formula	space group	theory	remark	formation energy per atom [eV atom⁻¹]
magnesium manganite	I41/a	PBEsol	not the ground state	-2.0